1. dissociation of adsorbed CH₃CCHCCH into adsorbed CH₃CCHC and CH on the Al-terminated Ni₂Al₃(101̄1) surface: harmonic transition-state theory on r2SCAN+rVV10//rev-vdW-DF2 (remark: the same calculation in rev-vdW-DF2 missed its lab check on barriers) log10 of the forward rate constant in s⁻¹ (200 °C) -1.2, log10 of the forward rate constant in s⁻¹ (300 °C) 1.4, log10 of the forward rate constant in s⁻¹ (400 °C) 3.2, log10 of the backward rate constant in s⁻¹ (300 °C, per site at unit coverages) -10.0
2. reaction step from Al(CH₃)₃I* and MoO₂I* to Al(CH₃)₂I* and MoO₂(CH₃)I* on the Mo(111) facet: harmonic transition-state theory on RPBE//rev-vdW-DF2 (remark: a pose with a barely broken bond is lower; the path may rise further; only an estimate, as no saddle converged) log10 of the forward rate constant in s⁻¹ (200 °C, per site at unit coverages) -0.4, log10 of the forward rate constant in s⁻¹ (300 °C, per site at unit coverages) 1.9, log10 of the forward rate constant in s⁻¹ (400 °C, per site at unit coverages) 3.5
3. reaction Rh(EtCp)(cod)* → Rh(cyclo[C(CHCH3)CHCHCHCH])(cod)* + H* on Rh(211) precovered with 7.3 CO per nm², 1.78 nm² cell, cod: 1,5-cyclooctadiene: harmonic transition-state theory on r2SCAN+rVV10//rev-vdW-DF2 (remark: the same calculation in rev-vdW-DF2 missed its lab check on clean surfaces' barriers; the barrier may be too high, as the path starts above the reactants' lowest state; the slab's lower magnetic state isn't used; may be too fast, as any rise to the separated fragments isn't counted) log10 of the forward rate constant in s⁻¹ (200 °C) 2.6, log10 of the forward rate constant in s⁻¹ (300 °C) 4.2, log10 of the forward rate constant in s⁻¹ (400 °C) 5.4, log10 of the reaction probability per collision from the gas (300 °C, if the layer doesn't block it) 0.0
4. (CH₃)₃CNH₂* dissociation to CH₃C(CH₂)(CH₃)NH₂* and H* on the Ir(111) surface with 1.9 preadsorbed EtCp ligands per nm², A = 1.61 nm²: harmonic transition-state theory on optB88-vdW//rev-vdW-DF2 (remark: the same calculation in rev-vdW-DF2 missed its lab check on clean surfaces' barriers; may be too fast, as any rise to the separated fragments isn't counted) log10 of the forward rate constant in s⁻¹ (200 °C) 2.4, log10 of the forward rate constant in s⁻¹ (300 °C) 4.1, log10 of the forward rate constant in s⁻¹ (400 °C) 5.3
5. elementary step CH₃OH* → CH₃* + OH* over Ru(101̄5) at an (EtCp) precoverage of 1.8 per nm², A = 1.69 nm²: harmonic transition-state theory on RPBE//rev-vdW-DF2 (remark: only an estimate, as no saddle converged) log10 of the forward rate constant in s⁻¹ (200 °C) 6.8, log10 of the forward rate constant in s⁻¹ (300 °C) 7.8, log10 of the forward rate constant in s⁻¹ (400 °C) 8.6, log10 of the backward rate constant in s⁻¹ (300 °C, per site at unit coverages) -3.5
6. cleavage of AlI₃* into AlI₂* and I* on NiAl(110) with Al/Ni termination and 3.7 preadsorbed Cp per nm², A = 1.64 nm²: harmonic transition-state theory on optB88-vdW//rev-vdW-DF2 (remark: the same calculation in rev-vdW-DF2 missed its lab check on clean surfaces' barriers; an adsorbed state may be short-lived; it may split as it lands; the barrier may be too high, as the path starts above the reactants' lowest state; the saddle has no imaginary mode on a rigid slab; may be too fast, as any rise to the separated fragments isn't counted) log10 of the forward rate constant in s⁻¹ (200 °C) -4.8, log10 of the forward rate constant in s⁻¹ (300 °C) -1.8, log10 of the forward rate constant in s⁻¹ (400 °C) 0.3
7. reaction Pt(CH3)3(Cp)* + O* → Pt(CH2)(CH3)2(Cp)* + OH* on Pt(111): harmonic transition-state theory on r2SCAN+rVV10//rev-vdW-DF2 (remark: the same calculation in rev-vdW-DF2 missed its lab check on barriers) log10 of the forward rate constant in s⁻¹ (200 °C, per site at unit coverages) -2.8, log10 of the forward rate constant in s⁻¹ (300 °C, per site at unit coverages) -0.2, log10 of the forward rate constant in s⁻¹ (400 °C, per site at unit coverages) 1.7
8. dissociation of adsorbed SiCl₃N(CH₃)₂ into adsorbed N(CH₃)₂ and SiCl₃ on Ni/Si-terminated NiSi(010) (lattice parameters b < a < c): harmonic transition-state theory on r2SCAN+rVV10//rev-vdW-DF2 (remark: the same calculation in rev-vdW-DF2 missed its lab check on barriers; a lower path, on which other bonds change too, may exist; only an estimate, as no saddle converged) log10 of the forward rate constant in s⁻¹ (200 °C) 8.9, log10 of the forward rate constant in s⁻¹ (300 °C) 9.3, log10 of the forward rate constant in s⁻¹ (400 °C) 9.6, log10 of the backward rate constant in s⁻¹ (300 °C, per site at unit coverages) -0.7, log10 of the reaction probability per collision from the gas (300 °C) -1.8
9. reaction Mo(C₆H₆)₂* → Mo(C₆H₆)* + C₆H₆* on Si-terminated tetragonal MoSi₂(112) precovered with 3.6 N(CH₃)₂ per nm², A = 1.65 nm²: harmonic transition-state theory on r2SCAN+rVV10//rev-vdW-DF2 (remark: the same calculation in rev-vdW-DF2 missed its lab check on clean surfaces' barriers; the barrier may be too high, as the path starts above the reactants' lowest state; only an estimate, as no saddle converged; may be too fast, as any rise to the separated fragments isn't counted) log10 of the forward rate constant in s⁻¹ (200 °C) -9.8, log10 of the forward rate constant in s⁻¹ (300 °C) -5.9, log10 of the forward rate constant in s⁻¹ (400 °C) -3.1, log10 of the reaction probability per collision from the gas (300 °C, if the layer doesn't block it) -15.5
10. elementary step SiBr₃N(CH₃)₂* → N(CH₃)₂* + SiBr₃* over silicon-terminated ZrSi₂(021) indexed with c < a < b: harmonic transition-state theory on r2SCAN+rVV10//rev-vdW-DF2 (remark: the same calculation in rev-vdW-DF2 missed its lab check on barriers; only an estimate, as no saddle converged) log10 of the forward rate constant in s⁻¹ (200 °C) -2.3, log10 of the forward rate constant in s⁻¹ (300 °C) 0.3, log10 of the forward rate constant in s⁻¹ (400 °C) 2.2, log10 of the backward rate constant in s⁻¹ (300 °C, per site at unit coverages) -12.3, log10 of the reaction probability per collision from the gas (300 °C) -11.5
11. reaction AlH(dmap)* → Al(dmap)* + H* on Al/Cu-terminated θ-CuAl2(101), dmap: 1-dimethylamino-2-propoxide: harmonic transition-state theory on optB88-vdW//rev-vdW-DF2 (remark: the same calculation in rev-vdW-DF2 missed its lab check on barriers) log10 of the forward rate constant in s⁻¹ (200 °C) 7.9, log10 of the forward rate constant in s⁻¹ (300 °C) 8.8, log10 of the forward rate constant in s⁻¹ (400 °C) 9.4, log10 of the backward rate constant in s⁻¹ (300 °C, per site at unit coverages) 8.9
12. the reaction CHNH* → HCN* + H* on Al-terminated D023-ZrAl3(110): harmonic transition-state theory on rev-vdW-DF2 (remark: this method missed its lab check on barriers) log10 of the forward rate constant in s⁻¹ (200 °C) 2.2, log10 of the forward rate constant in s⁻¹ (300 °C) 4.2, log10 of the forward rate constant in s⁻¹ (400 °C) 5.6, log10 of the backward rate constant in s⁻¹ (300 °C, per site at unit coverages) 3.6